Computed values

Q: What does HSE06 give for HfMnCu3Zn in R3m (remark: not the ground state; doubtful: the cell and its end members may not have kept one structure)?
A: The excess enthalpy over a mechanical mixture of F-43m HfCu<sub>4</sub>Zn and F-43m HfMn<sub>4</sub>Zn is -223.7 meV atom⁻¹.